Computed values

Formula & Space group & Functional & Result \\
\hline
Ca$_{3}$CdO$_{4}$ & Cmmm & r²SCAN & K$_{0}$ 123 GPa \\
Cd$_{3}$Ga$_{2}$Te$_{6}$ & C2 & r²SCAN & theoretical density 5.57 g/cm^3; energy above the convex hull of competing phases 19 meV atom⁻¹; atomisation energy per atom 2.53 eV atom⁻¹ \\
Ag$_{2}$BeSiS$_{4}$ & Pc & r²SCAN & formation energy per atom -0.66 eV atom⁻¹ \\
NaV$_{2}$O$_{4}$ & C2/c & r2SCAN+U & theoretical density 3.77 g/cm^3; energy above the convex hull of competing phases 37 meV atom⁻¹ \\